CoNbO₃ (R-3) | r²SCAN (remark: not the ground state; doubtful) | m_h* (harmonic average over directions) 2.874 m_e
RbAgZnSe₂ (Cmme) | PBEsol (remark: doubtful) | m_h* (harmonic average over directions) 0.515 m_e
ZrTi₂Ni₃Si₃ (P3m1) | LDA | m_h* (harmonic average over directions) 1.150 m_e
Mg₂LaNbO₆ (R3) | r2SCAN+D3(BJ) | m_h* (harmonic average over directions) 1.690 m_e
Li4AgNI2 (Immm) | PBEsol (remark: doubtful) | m_h* (harmonic average over directions) 1.026 m_e
Ca₂MgVO₄ (Cmmm) | HISS (remark: not the ground state; doubtful) | m_h* (harmonic average over directions) 5.067 m_e
AlNbO4 (I-4m2) | PBEsol | m_h* (harmonic average over directions) 2.608 m_e | modulus of rigidity (Hill average) 67.29 GPa | E_Hill 180.1 GPa | single-crystal elastic constant C11 365.4 GPa | single-crystal elastic constant C12 119.3 GPa
CN₂OS₂ (P2₁2₁2₁) | LAK (remark: doubtful) | m_h* (harmonic average over directions) 5.577 m_e